First-principles data

alpha-quartz silicon dioxide in P3221, trigonal, Nb dopant on a Si site (Nb_Si), charge -1, spin 1, about C2 symmetry, nucleus: Nb with 4 O at 1.97 to 2.02 Å, part of the defect and with the most spin by HSE06 (remark: transition-metal guests' couplings missed their lab check; much of the isotropic part may be the PAW potential's error; the PAW potential put a test molecule's isotropic part far off; the orbital term is left out, and may be large) -> ⁹³Nb isotropic hyperfine coupling constant -3.11 MHz